cotunnite-type SrH2 [Pnma]
functional: r2SCAN
elastic Debye temperature θ_D: 378.9 K